Calculated properties

Ca2AgZn3Al4 (space group P-4m2) was studied in DFT (r2SCAN), where its cell volume per atom equals 20 Å³/atom.
Within DFT (r2SCAN), La3AsO3 (space group C2/m) is found to have an elastic stiffness constant C11 of 128 GPa, an elastic stiffness constant C12 of 59.6 GPa, an elastic stiffness constant C13 of 69.4 GPa, an elastic stiffness constant C22 of 165 GPa, an elastic stiffness constant C23 of 63.5 GPa and an elastic stiffness constant C33 of 119 GPa.
Within hybrid DFT (HSE06), AuFeBr5 (space group C2/c) is found to have a calculated energy gap of 0.0 eV.
NiPd5Zn4 (space group P4/mmm) was studied in DFT (r2SCAN), where its N(E_F) equals 0.37 per eV per atom.
Within DFT (r2SCAN), FeTa3N (space group Cmcm) is found to have a calculated energy gap of 0.0 eV.
triclinic EuBO3 was studied in hybrid DFT (HSE06), where its calculated E_g (direct) equals 2.85 eV.
Al2InSc9 (space group P4/mmm) was studied in DFT (r2SCAN), where its average volume of scandium atoms by Bader partitioning equals 16.2 Å^3, its average volume of indium atoms by Bader partitioning equals 39.7 Å^3 and its average volume of aluminum atoms by Bader partitioning equals 37.1 Å^3.
RhFeV2 (space group P4/mmm) was studied in DFT (r2SCAN), where its volume-normalised absorption cross-section of a small spherical particle in water over 400–700 nm equals 12 μm²/μm³ and its volume-normalised absorption cross-section of a small spherical particle in water over 700–1350 nm equals 4.1 μm²/μm³.
Within DFT (r2SCAN), Sn2AgMg (space group P4/mmm) is found to have a N(E_F) of 0.33 per eV per atom.
Within r²SCAN+rVV10, C12H9BBr6MoN4O2 (space group P-1) is found to have a number of electrons in occupied 2p states per O atom of 4.5, a band center ε_2p − E_VBM of occupied O states of -5.91 eV, a number of electrons in occupied 2p states per N atom of 3.3, a band center ε_2p − E_VBM of occupied N states of -6.05 eV, a number of electrons in occupied 1s states per H atom of 0.7 and a band center ε_1s − E_VBM of occupied H states of -5.13 eV.
Within DFT (r2SCAN), SrAu11Ga (space group C2/m) is found to have an average interband dielectric loss factor ε″ over the 800–2500 nm band of 49.
Within r²SCAN+rVV10, ULiKSe3 (space group P2_1/m) is found to have an E_f of -1.5 eV per atom.
Al9Fe4ErSi6 (space group P4_2/nmc) was studied in DFT (r2SCAN), where its reflectance at 450 nm equals 53 %, its reflectance at 550 nm equals 55 %, its reflectance at 633 nm equals 55 % and its reflectance at 650 nm equals 54 %.
Within r²SCAN+rVV10, AlAgSiSe4 (space group I-4) is found to have an elastic stiffness constant C16 of -1.1 GPa.
Within DFT (r2SCAN), BaPd2InSb (space group P4/nmm) is found to have a Drude plasma frequency of 4.18 eV, a root-mean-square Fermi velocity of 4.74 ×10⁵ m/s, an interconnect figure of merit ρλ of 14.9 ×10⁻¹⁶ Ω m², a lowest plasma frequency ω_p of 3.68 eV, a largest principal value of ω_p of 4.41 eV and a resistivity–mean free path product along the best axis of 13.2 ×10⁻¹⁶ Ω m².
Within DFT (r2SCAN), Zn3AuPt2Zr3 (space group P-62m) is found to have a real relative permittivity (n² − k²) at 633 nm of 2.4 and an ε″(633 nm) of 32.
Within r²SCAN+rVV10, InLa2Sb (space group Cmcm) is found to have a ρλ product along the least favorable axis of 312 ×10⁻¹⁶ Ω m².
LaMg5Ni2 (space group Immm) was studied in DFT (r2SCAN), where its N(E_F) equals 0.63 per eV per atom.
Sn2Ir (space group Fm-3m) was studied in DFT (r2SCAN), where its CIE 1976 lightness equals 73, its CIELAB a* equals 2, its yellowness (b*) equals 6 and its chroma in the CIE L*a*b* colour space equals 6.
Y8C3Te2 (space group P-1) was studied in DFT (r2SCAN), where its largest local spin moment inside an integration sphere equals 0.12 Bohr magnetons.
Mn3O4 (space group C2/m) was studied in r²SCAN+U, where its ⟨q_Bader⟩(Mn) equals 1.72 e and its ⟨q_Bader⟩(O) equals -1.29 e.
TaMnCu6Se8 (space group F-43m) was studied in DFT (r2SCAN), where its electric field gradient (EFG) V_zz at copper nuclei equals 0.85 ×10²¹ V/m², its copper electric field gradient (EFG) asymmetry parameter equals 0.69, its unsigned quadrupole coupling constant (QCC) of Cu equals 4.54 MHz, its max. NQR freq. (Cu) equals 2.44 MHz, its electric field gradient (EFG) V_zz at manganese nuclei equals -0.02 ×10²¹ V/m² and its manganese electric field gradient (EFG) asymmetry parameter equals 0.00.
In4Au6Sr (space group P-6) was studied in DFT (r2SCAN), where its N(E_F) equals 0.40 per eV per atom.
Mn8La7CaO24 (space group Pm) was studied in r²SCAN+U, where its PDOS(E_F) of calcium 3d orbitals per eV per atom of Ca equals 0.004, its PDOS(E_F) of lanthanum 5d orbitals per eV per atom of La equals 0.007, its PDOS(E_F) of lanthanum 4f orbitals per eV per atom of La equals 0.003, its PDOS(E_F) of manganese 3d orbitals per eV per atom of Mn equals 0.24 and its PDOS(E_F) of oxygen 2p orbitals per eV per atom of O equals 0.066.